Calculated properties

At the HSE06 hybrid DFT level, scheelite-type barium molybdate (I4_1/a, tetragonal) shows a theoretical energy band gap of 5.60 eV. In experiments on it, the optical gap is 4.5 eV (scheelite, powder, ball-milled 5 h at 500 rpm, crystallite size 24 nm, UV-Vis absorption). According to PET-OMat-S (machine-learned potential), PdCoSi2 (Pmc2_1, orthorhombic) (remark: without LO-TO splitting) has a highest optical phonon frequency at Γ of 406 cm^-1. According to SevenNet-0 (machine-learned potential), AlCuY (P-62m, hexagonal) has a heat of formation of -0.47 eV atom⁻¹. At the HSE06 hybrid DFT level, BaSr2CoSi2O8 (P-3m1) shows a volume per atom of 13.2 Å3/atom.